V2MnAg2BaO8 (P-3, no. 147) was studied in r²SCAN+rVV10 (remark: the magnetic order is undecided), where its maximum atomic magnetic moment μ_max equals 4.03 Bohr magnetons, its net magnetization equals 0.31 T and its energy by which FM order is favored over the best competing order equals 0.0 meV per magnetic atom.
Within DFT (r2SCAN), Rh3Pr2Si (R-3m, no. 166) is found to have a K_0 of 142 GPa.
lead metagermanate (0001) (R-3, no. 148) was studied in DFT (r2SCAN), where its surface energy γ equals 0.36 J m⁻².
AuBe5-type ZrNi5 (F-43m) (double counting: fixed, kelvin: 600) was studied in r²SCAN+DMFT at 600 K with a fixed double counting, where its relative DMFT spectral weight of the magnetic ions at the poorer gap edge (taken as 0 for no gap or a gap set by a wide band) equals 0.00 %.
Within DFT (r2SCAN), La5Al9 (R-3m) is found to have a ΔH_f of -0.51 eV atom⁻¹.
B(C) in 2H-silicon carbide (P63mc, no. 186) was studied in r²SCAN, against HSE06's band edges, where its depth of the deepest CTL from the closest band edge equals 0.91 eV and its dopant acceptor ionisation energy from the valence-band edge equals 0.91 eV.
In4IrSr (Pmma, no. 51) was studied in r²SCAN+rVV10, where its shear elastic modulus equals 41 GPa and its modulus of elasticity equals 103 GPa.
Within DFT (r2SCAN), the (103) surface of CaPd2Ge2 (I4/mmm) is found to have a r²SCAN adsorption energy of H of 0.03 eV, a CO adsorption energy (r2SCAN) of -0.781 eV and a r2SCAN adsorption energy of H relative to that of CO of 0.81 eV.
Within r²SCAN+rVV10, Zr3CBi (010) (Cmcm, no. 63) is found to have a surface energy γ of 1.39 J m⁻².
Within r²SCAN+rVV10, BiSc2Se (R-3m, no. 166) is found to have a ρ of 6.75 g/cm³, a formation energy ΔE_cp relative to the most competing phases of 50 meV per atom, a cohesive energy of the solid of 4.73 eV atom⁻¹ and a D(E_F) of 0.51 per eV per atom.
Within DFT (r2SCAN), an isolated Re impurity in Hf5ScN4 (C2/m, no. 12) is found to have an enthalpy of solution of Re of 2.05 eV, a heat of solution of rhenium at its solubility limit of 2.81 eV and a volume change per Re solute atom of -7.3 Å^3.
Within r²SCAN+rVV10, SnTl6Br8 (01-12) (R-3, no. 148) is found to have a surface energy γ of 0.22 J m⁻².